Simulation summary

| crystal | system | functional | smallest distance between an carbon atom and any iridium atom [Å] | QTAIM (Bader) atomic charge of the C solute [e] | atomic volume of the C solute (Voronoi) [Å^3] |
|---|---|---|---|---|---|
| interstitial C atom at the boundary between fcc Ir grains meeting on (1 -4 1)/(-11 -4 5), asymmetric Σ27, 35.4° | 148 sites prescreened with a machine-learned potential, this one at rank 47 from the most stable, 1.06 solute atoms per square nanometre | r²SCAN | 1.88 | -0.53 | 11.0 |